formula  method  interfacial energy [J m⁻²]
RhSn2/ZnTe(110) interface  r²SCAN  0.84
IrGa/InAlAs2(110) interface  r²SCAN  0.75
Sr on BAs(110)  r²SCAN  -2.16
Lu3Si5/InGaAs2(001) interface  r²SCAN  0.10
HfGe2/α-Ga2O3(0001) interface  r²SCAN  -3.24
PtGa2/GaP(001) interface  r²SCAN  0.98
LaNi3/α-Ga2O3(0001) interface  r²SCAN  -2.72
Pt2Si/Si(110) interface, with interfacial Al  r²SCAN  0.36
Zr5Si3/AlGaSb2(001) interface  r²SCAN  0.50
Pb/InAlAs2(110) interface  r²SCAN  0.54
AuCu/β-Ga2O3(010) interface  r²SCAN  1.85
LaPd3/GaP(110) interface  r²SCAN  0.23